[r2SCAN] Cu2TiO5 (C2/m, monoclinic): volume per atom = 10.8 A^3/atom
[PBEsol+DMFT at 600 K with a fixed double counting] NbFeGe (Pnma, orthorhombic), double counting: fixed, kelvin: 600: magnetic-ion contribution to the states at the poorer edge of the DMFT gap (0 if there is no gap or a wide band sets it) = 0.00 %
[HSE06] Th3Ga2P2 (R-3m, rhombohedral): Heyd–Scuseria–Ernzerhof (HSE06) bulk modulus B = 111 GPa, elastic shear modulus μ at the HSE06 level = 67 GPa, Young's modulus calculated with HSE06 = 168 GPa
[r2SCAN+U+rVV10] CaCu3Tc4O12 (Im-3, cubic): energy gain of the lowest magnetic state found (collinear or noncollinear) over the trial's own order = 11.2 meV per magnetic atom, energy lowering due to spin noncollinearity with the structure frozen = 15.3 meV per magnetic atom, noncollinear stabilization energy relative to the most stable collinear configuration = 11.2 meV per magnetic atom, noncoplanar stabilization energy relative to the most stable coplanar or collinear spin configuration = 0.0 meV per magnetic atom, magnetisation with non-collinear order allowed = 0.09 T, m_net per magnetic atom (spins free to rotate) = 0.23 μ_B